Simulation summary

CaCoNiSi2 (space group I-4m2, No. 119), (001) surface, Si-terminated, with CoNi beneath | r2SCAN | work function: 4.7 eV